DFT results

We ran r2SCAN on an O atom (neighbours Ga at 1.81 Å (which has 4 O), Zn at 2.03 Å (4 O), In at 2.12 Å (4 O); 3.02 Å from the defect) at an O vacancy holding one H (charge +1; as H on metal; the missing O was bonded to 1 In and 2 Ga; nearest metals In at 2.0 Å, Ga at 2.7 Å, Ga at 2.9 Å, Zn at 3.2 Å and Zn at 3.3 Å) in reduced-density amorphous InGaZnO4 (ρ = 4.75 g cm⁻³) (remark: such values missed their lab check; a learned potential made the glass; includes a lasting rearrangement of the glass) and found that its electric quadrupole coupling constant C_Q of the O-17 nucleus is 5.34 MHz and its quadrupolar asymmetry parameter ηQ is 0.32.